Simulation summary

Q: What does DFT (r2SCAN) give for Ag2FeGeSe4 [Pmn21]?
A: The maximum spin moment within an atomic sphere is 3.30 Bohr magnetons and the relative energy of the lowest-lying non-altermagnetic spin structure (lowest altermagnet taken as zero) is -7.7 meV per magnetic atom.

Q: What does DFT (r2SCAN) give for Y4RhAl [F-43m]?
A: The Drude plasma energy ħΩ_p is 1.26 eV, the Fermi velocity vF (rms) is 1.69 ×10⁵ m/s and the ρλ is 57.7 ×10⁻¹⁶ Ω m².